At the DFT-HSE06 level, As at the O position (As_O) (site 7 of 7) in Mo2Zn3O9 (P2_1/m, monoclinic) (1 of 18 replaced) shows a theoretical widest gap near the Fermi level of 1.577 eV, a theoretical gap between filled and empty levels of 1.577 eV, a net spin moment of the cell of 1 μB and a largest spin moment on one atom of 0.389 μB.

At the HSEsol level, a neutral Ba-on-In antisite (Ba_In) in InOsBa2O6 (Fm-3m, cubic) (supercell of 40 atoms) (remark: not the ground state) shows a theoretical widest gap near the Fermi level of 0.389 eV, a theoretical gap between filled and empty levels of 0.212 eV, a net spin moment of the cell of 11 μB and a largest spin moment on one atom of 1.640 μB.